First-principles data

Task: estimate the DFT-PBEsol result for tetragonal NbGeAs (P4/nmm).
Answer: phonon-limited resistivity at 300 K 55.1 μΩ cm